Relaxed structures from a DFT study of interstitial Mg at the threading mixed (a+c) dislocation in AlN (P63mc)

They can include metastable forms and reference structures, such as a clean host or a free molecule. Learned potentials proposed many of the starting structures, and made any amorphous part.

The defect in the dipole's cell (Al336MgN336), relaxed in r2SCAN:
673
Lattice="18.421 -18.8895 1.8583 18.7425 18.8895 -2.6399 0 0 9.9566" pbc="T T T"
N 22.901 11.654 -1.532
Al 27.479 7.234 -1.405
N 16.726 11.746 -1.45
N 19.844 11.699 -1.403
Al 25.934 9.854 -1.263
Al 13.495 9.963 -1.191
N 18.53 14.423 -1.179
N 21.59 14.376 -1.249
N 15.432 14.488 -1.178
Al 24.43 7.206 -1.078
Al 26.064 4.573 -1.044
Al 15.106 7.218 -1.013
Al 22.874 9.871 -0.991
Al 24.466 12.521 -1.006
Al 18.255 7.22 -0.886
Al 21.363 7.202 -0.909
Al 16.657 9.927 -0.935
Al 19.788 9.897 -0.879
Al 15.176 12.66 -0.877
N 20.425 17.102 -0.927
N 17.349 17.165 -0.879
Al 27.908 2.021 -0.762
Al 16.828 4.524 -0.807
Al 19.952 4.522 -0.775
Al 23.032 4.517 -0.846
Al 18.317 12.604 -0.756
Al 21.417 12.571 -0.799
Al 24.849 1.841 -0.683
Al 34.571 1.054 -0.557
Al 31.428 1.203 -0.605
Al 18.673 1.824 -0.59
Al 21.762 1.819 -0.615
Al 29.554 -0.472 -0.461
Al 17.025 15.34 -0.491
Al 20.111 15.288 -0.526
Al 26.664 -0.836 -0.427
N 31.869 4.677 -0.294
Al 18.941 18.016 -0.215
Al 9.449 0.456 -0.071
Al 33.407 3.707 -0.062
N 7.096 4.41 -0.018
Al 6.569 0.781 0.066
Al 3.521 0.871 0.088
Al 13.174 -3.682 0.233
Al 28.614 -3.534 0.177
N 30.519 -4.155 0.326
N 28.965 4.649 0.327
N 8.824 7.082 0.276
Al 5.436 3.537 0.395
N 10.384 9.874 0.386
Al 30.407 -6.092 0.538
N 10.374 4.268 0.467
N 27.429 7.251 0.474
N 8.725 -4.671 0.64
Al 8.624 3.433 0.598
N 11.96 7.112 0.629
N 25.893 9.881 0.621
Al 11.763 -6.376 0.711
Al 30.538 3.905 0.728
Al 7.187 6.199 0.687
N 13.521 9.929 0.728
N 7.175 -7.28 0.799
N 26.049 4.553 0.837
N 24.41 7.208 0.809
Al 29.006 6.406 0.891
N 15.125 7.197 0.901
N 22.849 9.888 0.901
N 24.414 12.561 0.881
Al 10.251 -9.024 0.981
Al 10.277 -3.874 1.006
N 13.675 4.415 0.951
N 23.04 4.506 1.046
Al 10.359 6.121 1.022
N 18.266 7.215 1.019
N 21.362 7.202 0.987
Al 27.465 9.007 1.046
N 16.663 9.934 0.976
N 19.779 9.909 1.02
N 15.16 12.67 1.028
N 32.716 -1.534 1.078
N 27.958 1.945 1.122
N 16.85 4.501 1.101
N 19.969 4.509 1.125
N 18.291 12.626 1.147
N 21.378 12.6 1.097
Al 8.745 -6.418 1.21
N 5.838 -4.579 1.182
Al 32.313 -3.401 1.19
N 24.869 1.82 1.214
Al 11.929 8.968 1.157
N 34.539 1.054 1.341
N 31.45 1.34 1.284
N 12.501 1.615 1.322
N 15.601 1.768 1.304
N 18.694 1.805 1.313
N 21.783 1.803 1.285
Al 25.975 6.342 1.311
Al 13.535 11.755 1.323
N 29.559 -0.549 1.398
Al 27.616 3.737 1.393
Al 13.553 6.263 1.402
Al 24.405 8.983 1.378
N 20.04 15.327 1.371
N 16.93 15.369 1.404
N 7.807 -1.971 1.507
N 20.503 -0.904 1.513
N 23.58 -0.9 1.489
N 26.644 -0.843 1.461
Al 12.157 3.444 1.53
Al 22.922 6.305 1.545
Al 15.073 9.025 1.451
N 4.75 -1.836 1.627
N 11.319 -1.332 1.631
N 14.344 -0.992 1.629
N 17.424 -0.914 1.556
Al 24.608 3.63 1.636
Al 16.709 6.321 1.591
Al 19.833 6.316 1.634
Al 18.217 9.02 1.59
Al 21.329 8.991 1.563
Al 16.692 11.737 1.634
Al 22.913 11.652 1.557
N 22.328 -14.389 1.719
N 19.217 -14.329 1.746
Al 7.396 -3.751 1.741
N 19.214 -3.612 1.736
N 22.294 -3.616 1.699
N 25.389 -3.597 1.726
Al 34.325 -0.775 1.738
Al 15.316 3.589 1.707
Al 21.541 3.612 1.745
Al 19.832 11.69 1.676
N 18.878 18.059 1.682
N 9.419 0.487 1.791
Al 18.443 3.619 1.767
N 33.38 3.777 1.806
Al 21.56 14.358 1.834
Al 15.245 14.48 1.791
N 16.149 -14.273 1.912
N 20.925 -11.688 1.872
N 24.069 -11.746 1.918
N 22.529 -9.027 1.915
N 20.913 -6.319 1.855
N 24.029 -6.33 1.875
N 16.158 -3.632 1.855
Al 31.326 -0.533 1.855
Al 23.363 0.918 1.92
Al 26.474 0.993 1.857
Al 18.464 14.398 1.884
Al 18.88 -17.963 1.992
N 17.826 -11.648 1.98
N 19.414 -8.995 1.952
N 25.668 -9.049 2.018
N 17.825 -6.309 1.951
N 27.168 -6.302 2.01
Al 4.417 -3.644 2.006
N 28.503 -3.488 2.042
N 6.574 0.819 1.955
Al 14.124 0.839 2.002
N 3.532 0.898 1.986
Al 17.189 0.902 1.98
Al 20.271 0.909 1.96
Al 29.615 1.419 1.96
N 16.33 -8.983 2.13
N 13.146 -3.759 2.099
Al 25.159 -1.769 2.15
Al 33.053 1.993 2.081
Al 20.386 17.077 2.145
Al 20.741 -15.292 2.234
N 14.767 -6.343 2.182
Al 18.997 -1.8 2.192
Al 22.073 -1.8 2.156
Al 28.241 -1.619 2.178
Al 11.178 0.525 2.175
Al 17.308 17.126 2.2
Al 17.679 -15.236 2.33
N 14.76 -11.611 2.255
Al 15.935 -1.822 2.274
Al 9.49 -1.482 2.337
Al 6.36 -1.016 2.293
N 5.455 3.57 2.302
Al 22.466 -12.621 2.424
N 30.381 -6.233 2.44
Al 17.718 -4.507 2.442
Al 20.775 -4.51 2.354
Al 23.863 -4.507 2.354
Al 12.896 -1.969 2.393
Al 3.269 -0.922 2.367
Al 19.37 -12.577 2.461
Al 20.967 -9.906 2.504
Al 24.083 -9.943 2.534
N 13.259 -8.977 2.451
Al 19.384 -7.204 2.513
Al 22.475 -7.221 2.469
Al 26.953 -4.469 2.457
N 8.642 3.44 2.491
N 30.402 3.69 2.492
Al 17.887 -9.882 2.619
Al 25.602 -7.224 2.551
N 11.711 -6.346 2.589
Al 14.708 -4.553 2.649
N 7.208 6.211 2.596
Al 16.311 -12.536 2.656
N 11.719 -11.602 2.673
Al 27.226 -9.97 2.706
Al 16.331 -7.206 2.689
Al 8.202 1.597 2.654
Al 5.125 1.742 2.671
Al 2.05 1.804 2.691
Al 28.746 -7.18 2.77
N 10.147 -3.661 2.776
Al 31.951 4.591 2.822
N 28.951 6.356 2.771
Al 14.831 -9.858 2.883
N 10.2 -9 2.861
Al 30.322 -4.36 2.927
N 10.412 6.119 2.946
N 27.42 8.976 2.929
Al 13.291 -12.482 3.047
Al 13.289 -7.212 3.011
Al 7.097 4.368 3.046
N 8.688 -6.364 3.089
Al 11.703 -4.558 3.106
N 32.121 -3.465 3.084
N 11.958 8.953 3.081
N 25.924 6.307 3.197
N 13.54 11.766 3.224
Al 11.782 -9.857 3.27
N 27.519 3.659 3.259
N 13.582 6.246 3.313
Al 8.788 7.063 3.342
N 24.369 8.964 3.266
N 12.139 3.451 3.423
Al 29.079 4.613 3.446
N 22.883 6.281 3.439
N 15.091 9.025 3.364
N 22.899 11.656 3.446
Al 10.26 -7.252 3.455
N 24.544 3.591 3.528
N 16.706 6.308 3.497
N 19.809 6.3 3.534
N 18.214 9.025 3.494
N 21.311 8.985 3.459
Al 10.322 9.838 3.479
N 16.698 11.773 3.544
N 7.29 -3.664 3.606
N 34.239 -0.767 3.612
N 15.296 3.566 3.614
N 21.494 3.582 3.644
Al 10.412 4.293 3.551
Al 27.479 7.232 3.573
N 19.836 11.703 3.576
N 31.295 -0.571 3.723
N 18.41 3.593 3.671
Al 11.942 7.123 3.691
Al 25.934 9.853 3.715
N 21.584 14.377 3.726
N 15.333 14.581 3.739
Al 8.841 -4.628 3.759
N 23.312 0.883 3.822
N 26.417 0.957 3.762
N 29.554 1.32 3.846
Al 13.492 9.944 3.809
N 18.512 14.428 3.782
N 18.88 -17.941 3.893
Al 7.22 -7.26 3.898
N 4.34 -3.596 3.896
N 14.097 0.802 3.898
N 17.153 0.868 3.879
N 20.226 0.876 3.861
Al 26.061 4.574 3.934
Al 24.429 7.206 3.9
N 11.157 0.554 4.049
N 33.024 2.038 3.962
Al 13.65 4.459 4.013
Al 15.106 7.213 3.969
Al 16.646 9.94 4.043
Al 22.873 9.872 3.987
Al 24.465 12.521 3.971
N 20.423 17.106 4.045
N 20.751 -15.268 4.135
N 18.952 -1.834 4.091
N 22.027 -1.831 4.057
N 25.113 -1.799 4.056
Al 32.634 -1.707 4.112
N 28.187 -1.64 4.056
Al 23.027 4.52 4.132
Al 18.252 7.225 4.092
Al 21.361 7.204 4.069
Al 19.784 9.9 4.098
Al 15.135 12.719 4.088
N 17.355 17.179 4.101
N 17.672 -15.216 4.223
N 15.892 -1.863 4.17
N 9.432 -1.377 4.237
N 6.298 -0.96 4.195
Al 27.891 2.018 4.216
Al 16.827 4.523 4.172
Al 19.949 4.524 4.203
Al 18.31 12.612 4.223
Al 21.414 12.572 4.179
N 22.473 -12.601 4.326
Al 5.845 -4.599 4.281
N 17.669 -4.538 4.334
N 20.73 -4.536 4.252
N 23.808 -4.533 4.258
N 26.848 -4.508 4.33
N 12.876 -2.025 4.271
N 3.207 -0.873 4.266
Al 24.832 1.853 4.292
N 19.362 -12.561 4.357
N 20.955 -9.902 4.402
N 24.084 -9.943 4.44
N 19.352 -7.216 4.408
N 22.453 -7.234 4.37
Al 34.506 0.987 4.393
Al 31.425 1.202 4.387
Al 12.501 1.683 4.393
Al 15.583 1.799 4.379
Al 18.669 1.825 4.389
Al 21.754 1.822 4.363
Al 20.109 15.291 4.446
N 16.29 -12.517 4.541
N 17.861 -9.878 4.511
N 25.585 -7.244 4.46
N 14.643 -4.591 4.532
Al 29.56 -0.511 4.486
N 8.15 1.664 4.544
Al 17.031 15.354 4.471
Al 17.403 -17.024 4.627
N 27.23 -10.003 4.624
N 16.284 -7.223 4.577
Al 7.75 -2.043 4.606
Al 17.405 -0.89 4.635
Al 20.475 -0.886 4.592
Al 23.544 -0.876 4.568
Al 26.593 -0.783 4.565
N 1.999 1.847 4.588
N 5.081 1.792 4.569
N 28.687 -7.282 4.666
N 29.848 -4.566 4.714
Al 4.712 -1.866 4.705
Al 11.289 -1.211 4.726
Al 14.33 -0.949 4.705
N 31.866 4.667 4.687
Al 19.249 -14.368 4.831
Al 22.346 -14.42 4.794
N 14.788 -9.87 4.769
Al 19.194 -3.595 4.818
Al 22.254 -3.6 4.781
Al 25.31 -3.574 4.823
Al 28.315 -3.457 4.759
Al 18.952 18.023 4.766
N 13.24 -12.515 4.925
N 13.23 -7.243 4.895
Al 20.899 -6.309 4.933
Al 23.997 -6.318 4.945
Al 16.154 -3.607 4.942
Al 9.446 0.457 4.908
Al 33.409 3.695 4.917
Al 16.208 -14.312 5.003
Al 24.061 -11.76 4.988
Al 20.937 -11.703 4.952
Al 19.423 -8.995 5.034
Al 22.52 -9.027 4.99
Al 17.828 -6.298 5.036
N 11.617 -4.639 4.973
Al 6.563 0.781 5.044
N 7.096 4.412 4.962
Al 17.86 -11.663 5.067
Al 25.643 -9.052 5.085
Al 27.111 -6.278 5.076
Al 3.51 0.871 5.066
N 11.734 -9.885 5.151
Al 16.356 -8.983 5.22
Al 13.171 -3.683 5.212
Al 14.813 -11.637 5.349
N 10.202 -7.286 5.334
Al 30.231 -6.374 5.265
Al 14.787 -6.324 5.277
N 28.965 4.646 5.307
N 8.825 7.092 5.261
Al 5.433 3.538 5.374
N 10.376 4.272 5.447
N 10.375 9.906 5.396
Al 13.302 -8.99 5.546
N 27.43 7.249 5.452
N 8.723 -4.671 5.619
Al 8.624 3.436 5.578
N 11.962 7.127 5.608
N 25.894 9.879 5.599
Al 11.762 -6.377 5.69
Al 30.535 3.894 5.713
Al 7.188 6.204 5.669
N 13.508 9.994 5.724
Al 11.779 -11.631 5.771
N 7.173 -7.28 5.778
N 26.048 4.553 5.815
N 24.41 7.207 5.787
N 13.674 4.42 5.93
Al 29.007 6.404 5.868
N 15.119 7.213 5.881
N 16.661 9.944 5.948
N 22.851 9.886 5.879
N 24.418 12.559 5.859
Al 10.251 -9.026 5.959
Al 10.275 -3.876 5.983
N 32.725 -1.508 6.013
N 23.038 4.507 6.025
Al 10.361 6.13 6.002
N 18.263 7.218 5.996
N 21.361 7.201 5.965
Al 27.466 9.005 6.024
N 19.781 9.905 5.997
N 15.166 12.749 6.002
N 27.942 1.946 6.103
N 16.848 4.505 6.08
N 19.967 4.51 6.103
Al 11.93 8.993 6.137
N 18.306 12.627 6.126
N 21.385 12.597 6.075
Al 8.744 -6.419 6.188
N 5.836 -4.579 6.16
N 24.862 1.824 6.194
N 34.537 1.08 6.287
N 31.455 1.346 6.285
N 12.5 1.617 6.3
N 15.601 1.77 6.283
N 18.692 1.806 6.291
N 21.779 1.804 6.264
Al 25.976 6.342 6.289
Al 13.476 11.881 6.285
N 20.097 15.331 6.344
N 29.562 -0.534 6.361
Al 27.615 3.738 6.371
Al 13.552 6.271 6.381
Al 24.406 8.981 6.356
Al 15.064 9.052 6.427
N 17.1 15.387 6.371
N 17.345 -16.99 6.517
N 7.806 -1.97 6.484
N 17.423 -0.914 6.535
N 20.499 -0.904 6.493
N 23.57 -0.897 6.468
N 26.616 -0.815 6.458
Al 12.157 3.447 6.508
Al 22.922 6.305 6.524
Al 21.33 8.989 6.541
Al 22.918 11.648 6.535
Al 30.038 -4.273 6.552
Al 32.478 -3.264 6.592
N 4.748 -1.835 6.604
N 11.319 -1.331 6.609
N 14.344 -0.991 6.607
Al 24.606 3.632 6.616
Al 16.705 6.328 6.569
Al 19.831 6.317 6.611
Al 18.215 9.023 6.567
Al 16.69 11.743 6.595
N 22.324 -14.39 6.698
N 19.207 -14.339 6.725
Al 7.395 -3.751 6.718
N 19.211 -3.612 6.716
N 22.287 -3.616 6.683
N 25.37 -3.588 6.73
N 28.358 -3.412 6.663
Al 34.338 -0.741 6.677
Al 15.315 3.591 6.686
Al 18.441 3.62 6.746
Al 21.539 3.613 6.724
Al 19.839 11.683 6.654
N 18.935 18.075 6.662
N 20.91 -6.32 6.834
N 16.157 -3.632 6.834
Al 31.336 -0.532 6.791
N 9.419 0.489 6.77
N 33.381 3.784 6.79
Al 21.593 14.353 6.813
N 16.145 -14.277 6.888
N 20.922 -11.691 6.851
N 24.069 -11.744 6.898
N 19.413 -8.997 6.93
N 22.528 -9.028 6.894
N 17.823 -6.31 6.93
N 24.023 -6.327 6.852
N 6.573 0.821 6.933
Al 20.269 0.91 6.939
Al 23.36 0.919 6.899
Al 26.466 1.007 6.852
Al 29.599 1.386 6.909
Al 18.557 14.392 6.873
Al 15.511 14.505 6.894
Al 18.856 -17.974 6.97
N 17.824 -11.65 6.958
N 25.671 -9.04 6.997
N 27.158 -6.259 6.992
Al 4.415 -3.644 6.981
Al 14.124 0.84 6.981
N 3.531 0.901 6.963
Al 17.188 0.903 6.959
N 16.33 -8.985 7.109
N 13.146 -3.759 7.077
Al 22.07 -1.799 7.138
Al 25.15 -1.761 7.135
Al 28.235 -1.617 7.083
Al 33.064 1.998 7.062
Al 20.422 17.077 7.127
Al 20.734 -15.295 7.212
N 14.759 -11.615 7.233
N 14.767 -6.344 7.16
N 30.295 -6.141 7.191
Al 18.996 -1.8 7.172
Al 11.178 0.526 7.152
Al 17.385 17.145 7.17
Al 17.665 -15.255 7.302
Al 20.773 -4.511 7.334
Al 23.862 -4.508 7.34
Al 15.934 -1.822 7.253
Al 9.491 -1.482 7.314
Al 6.361 -1.015 7.271
Al 3.272 -0.92 7.344
N 5.457 3.574 7.28
Al 19.366 -12.582 7.439
Al 22.466 -12.62 7.402
N 13.259 -8.978 7.429
Al 22.475 -7.221 7.446
Al 17.717 -4.508 7.421
Al 26.999 -4.416 7.432
Al 12.895 -1.968 7.371
Al 20.966 -9.908 7.482
Al 24.086 -9.938 7.511
Al 19.383 -7.205 7.491
Al 25.609 -7.207 7.522
N 8.643 3.444 7.47
N 30.404 3.703 7.48
Al 16.31 -12.541 7.634
Al 17.887 -9.884 7.598
N 11.712 -6.346 7.568
Al 14.708 -4.554 7.628
Al 8.202 1.6 7.632
Al 5.126 1.745 7.649
N 7.217 6.225 7.577
N 11.719 -11.604 7.65
Al 27.225 -9.954 7.699
Al 16.331 -7.207 7.667
Al 28.771 -7.103 7.747
Al 2.051 1.807 7.668
N 28.95 6.361 7.748
N 10.201 -9.001 7.84
N 10.15 -3.662 7.753
Al 31.953 4.602 7.798
Al 14.831 -9.86 7.861
N 10.416 6.129 7.923
N 27.42 8.977 7.907
Al 13.29 -12.488 8.024
Al 13.29 -7.213 7.99
Al 7.1 4.377 8.024
N 8.69 -6.365 8.066
Al 11.704 -4.558 8.083
N 11.975 8.969 8.05
Al 11.783 -9.859 8.248
N 27.523 3.657 8.238
N 25.926 6.305 8.176
N 24.37 8.963 8.245
N 13.56 11.823 8.225
N 13.582 6.251 8.291
Al 8.802 7.087 8.319
N 15.096 9.034 8.337
Al 10.262 -7.253 8.433
N 32.755 -3.097 8.406
N 12.139 3.455 8.4
Al 29.079 4.62 8.423
N 22.886 6.278 8.418
N 21.314 8.982 8.437
Al 10.379 9.917 8.437
N 24.55 3.584 8.508
Al 10.412 4.299 8.528
N 16.706 6.309 8.474
N 19.811 6.297 8.512
N 18.221 9.017 8.471
N 7.299 -3.664 8.582
N 34.401 -0.621 8.57
N 15.296 3.568 8.592
N 18.412 3.593 8.65
N 21.498 3.58 8.623
Al 8.847 -4.629 8.736
Mg 30.82 -2.967 8.665
N 31.313 -0.658 8.706
Al 11.944 7.135 8.667
N 20.233 0.875 8.84
N 23.325 0.877 8.802
N 26.449 0.936 8.757
N 29.568 1.305 8.806
N 18.88 -17.935 8.87
Al 7.223 -7.262 8.875
N 4.36 -3.596 8.872
N 14.099 0.803 8.876
N 17.156 0.868 8.858
N 33.039 2.032 8.948
N 22.049 -1.832 9.039
N 25.156 -1.806 9.037
N 28.325 -1.751 9.023
N 11.16 0.554 9.027
Al 13.65 4.462 8.99
N 20.752 -15.265 9.113
N 15.896 -1.862 9.149
N 18.962 -1.834 9.071
N 17.672 -15.21 9.194
N 20.754 -4.533 9.233
N 23.879 -4.529 9.243
N 12.878 -2.025 9.249
Al 32.905 -1.46 9.177
N 9.437 -1.378 9.215
N 6.309 -0.959 9.172
N 3.23 -0.87 9.243
N 19.364 -12.558 9.334
N 22.477 -12.596 9.304
N 22.471 -7.226 9.35
Al 5.858 -4.601 9.258
N 17.678 -4.537 9.313
N 20.96 -9.898 9.381
N 24.097 -9.93 9.419
N 19.359 -7.213 9.386
N 25.632 -7.216 9.436
N 27.101 -4.451 9.375
Al 12.503 1.684 9.37
Al 15.585 1.8 9.357
N 16.291 -12.514 9.52
N 17.864 -9.876 9.489
N 14.647 -4.59 9.511
Al 23.573 -0.882 9.549
N 8.154 1.664 9.522
N 5.089 1.793 9.547
Al 17.403 -17.018 9.596
N 27.261 -9.954 9.611
N 16.287 -7.221 9.555
Al 7.756 -2.045 9.585
Al 17.41 -0.891 9.613
Al 20.488 -0.888 9.57
N 2.016 1.854 9.566
N 14.79 -9.867 9.747
N 28.854 -7.1 9.684
Al 4.728 -1.867 9.683
Al 11.293 -1.21 9.705
Al 14.333 -0.948 9.683
Al 19.25 -14.366 9.807
Al 22.348 -14.416 9.772
Al 19.207 -3.596 9.795
Al 22.291 -3.602 9.756
Al 25.413 -3.575 9.79
N 13.241 -12.507 9.902
Al 20.939 -11.7 9.929
N 13.231 -7.241 9.873
Al 20.91 -6.308 9.912
Al 24.022 -6.315 9.927
Al 16.159 -3.607 9.92
Al 16.211 -14.309 9.982
Al 24.066 -11.751 9.967
Al 17.862 -11.66 10.045
Al 19.427 -8.993 10.012
Al 22.527 -9.022 9.968
Al 17.832 -6.297 10.014
N 11.618 -4.638 9.951
N 11.734 -9.883 10.129
Al 25.657 -9.035 10.067
Al 27.176 -6.27 10.063
Al 16.358 -8.981 10.198
Al 14.815 -11.633 10.326
N 10.203 -7.285 10.312
Al 14.79 -6.323 10.255
Al 13.303 -8.988 10.524
Al 11.78 -11.628 10.749
N 17.384 -16.952 11.496
